DFT results

PBEsol run on Pb3S2Se(010) (Immm), slab thickness = 12.0 Å finished: conduction band minimum below the vacuum level = 3.43 eV